Simulation summary

AM05 gives GaScRbF7 [No. 38] (remark: doubtful: it includes the strain energy of another functional's geometry) a mixing energy relative to RbSc2F7 and RbGa2F7 in the Cmmm structure of 8.195 meV atom⁻¹.